Within HISS, a Si dangling bond (backed by two Si and one O) with added F near the interface of SiO2 on Si(001) (model 3) (at a depth of 0.8 Å in the Si from interface 2) (remark: one site in one model; the site was built around H, so may be tight; a lower structure may be missing; not checked against measurements) is found to have an E_bind of F (isolated-atom reference, positive = stable against loss of the atom), same charge 0 with and without the atom of 5.74 eV, a binding energy referenced to a single F atom in vacuum (p-type limit with E_F at the Si VBM, positive for exothermic binding) of 5.06 eV, a fluorine binding energy referenced to the free atom for a Fermi level in the middle of the silicon band gap (positive when bound) of 5.74 eV and a binding energy relative to an isolated F atom with the Fermi level at the Si conduction band minimum (positive = bound) of 5.74 eV.